| formula | space group | system | functional | result |
|---|---|---|---|---|
| MnO₆ReSr₂ | P2₁/c | - | r²SCAN | average volume per atom 12.6 Å³/atom |
| Ga0.244In0.756Sb | F-43m | random alloy | HSE | calculated E_g (with SOC) 0.18 eV; calculated band-gap bowing 0.41 eV |